Calculated properties

We ran r2SCAN on P substituting for O (site 1 of 9) in US2O9 in P-1 (1 in 18) and found that its energy of substitution is 5.2 eV.
We ran rev-vdW-DF2 on a Bi substitutional on S (site 2 of 2) in TaW3S2Se6 in P3m1 (1 out of 6) and found that its near-Fermi-level density of states (DOS, window half-width ≈ 0.4 eV) is 0.345 states/eV per atom.